Simulation summary

When orthorhombic intermetallic V₅Ni (Cmmm) is calculated with r²SCAN, the Ranganathan–Ostoja-Starzewski anisotropy index is 0.30.
We ran r²SCAN on hexagonal sodium barium osmium oxide NaBa₃Os₂O₉ (P6₃/mmc) and found that its Ranganathan–Ostoja-Starzewski anisotropy index is 0.22.
When Ni6In2C (P4/mmm) is calculated with r²SCAN, the Ranganathan–Ostoja-Starzewski anisotropy index is 0.16.
We ran r²SCAN on MgTi2V (P4/mmm) and found that its Ranganathan–Ostoja-Starzewski anisotropy index is 2.3.
We ran r²SCAN on Ca2Ir5Si4 (Fmmm) and found that its Ranganathan–Ostoja-Starzewski anisotropy index is 0.46.
We ran r²SCAN on orthorhombic intermetallic LaFe₄Al (Cmmm) and found that its Ranganathan–Ostoja-Starzewski anisotropy index is 0.57.
We ran r²SCAN on tetragonal intermetallic Ti₂NbFe (P4/mmm) and found that its Ranganathan–Ostoja-Starzewski anisotropy index is 0.71.
We ran r²SCAN on tetragonal strontium zinc aluminum germanide Sr₂Zn₄AlGe₃ (P-4m2) and found that its Ranganathan–Ostoja-Starzewski anisotropy index is 0.06.
When orthorhombic intermetallic Sr₃In₂Sn (Cmmm) is calculated with r²SCAN, the Ranganathan–Ostoja-Starzewski anisotropy index is 1.1.
When orthorhombic intermetallic V₂Ni₃Pd (Pmm2) is calculated with r²SCAN, the Ranganathan–Ostoja-Starzewski anisotropy index is 2.8.
We ran r²SCAN on orthorhombic intermetallic V₂Fe₃Rh₃ (Pmmm) and found that its Ranganathan–Ostoja-Starzewski anisotropy index is 0.86.
We ran r²SCAN on rhombohedral intermetallic Hf₂FeCo₃ (R-3m) and found that its Ranganathan–Ostoja-Starzewski anisotropy index is 0.24.